DFT results

r²SCAN run on Zr3HfSb4 (space group R3) finished: density of states at the Fermi level = 0.42 per eV per atom
r²SCAN run on SnIn2Cu2 (space group C2/c) finished: density of states at the Fermi level = 0.31 per eV per atom
r²SCAN run on In11Ba28 (space group Imm2) finished: density of states at the Fermi level = 0.51 per eV per atom
r²SCAN run on Zn2MnSc3 (space group P4/mmm) finished: density of states at the Fermi level = 0.98 per eV per atom
r²SCAN run on GaRuMg2Sr (space group P4/mmm) finished: density of states at the Fermi level = 0.32 per eV per atom
r²SCAN run on Mg4Rh2GaAl (space group P-6m2) finished: density of states at the Fermi level = 0.58 per eV per atom
r²SCAN run on Al5Ag5Sr2 (space group Amm2) finished: density of states at the Fermi level = 0.30 per eV per atom
r²SCAN run on PtRh2W (space group Amm2) finished: density of states at the Fermi level = 0.67 per eV per atom
r²SCAN run on ZrW2 (space group Fd-3m) finished: density of states at the Fermi level = 0.39 per eV per atom
r²SCAN run on SrAu3Sn2 (space group C2/m) finished: density of states at the Fermi level = 0.30 per eV per atom
r²SCAN run on Ca4PdAg (space group C2/c) finished: density of states at the Fermi level = 0.57 per eV per atom
r²SCAN run on ZnScSb2 (space group Cm) finished: density of states at the Fermi level = 0.41 per eV per atom
r²SCAN run on ZnRu2Sc3 (space group P4/mmm) finished: density of states at the Fermi level = 0.63 per eV per atom
r²SCAN run on Co2USi2 (space group I4/mmm) finished: density of states at the Fermi level = 0.55 per eV per atom
r²SCAN run on ZnPt3 (space group I4/mmm) finished: density of states at the Fermi level = 0.69 per eV per atom
r²SCAN run on LaCaSi3 (space group Cmcm) finished: density of states at the Fermi level = 0.43 per eV per atom